| Crystal | Case | Theory | Remark | Result |
|---|---|---|---|---|
| gahnite (Al$_2$ZnO$_4$) | +1% uniaxial strain along [110], other dimensions held | DFT (PBEsol) | doubtful | hole mass (harmonic mean over directions) 0.943 m_e |
| NbS$_2$ | freestanding sheet, +2% uniaxial strain in its plane, at right angles to a shortest lattice vector, other dimensions held | GFN1-xTB (tight binding) | without LO-TO splitting | highest zone-center phonon 348 cm-1 |